Computed values

Cmcm calcium sulfate (010) on Fm3̄m lanthanum phosphide (100)
functional: r2SCAN+rVV10
work of separation (WoS): 0.32 J m⁻²
shortest nearest-neighbor distance across the interface: 2.70 Å
dipole potential step across the interface: -0.50 eV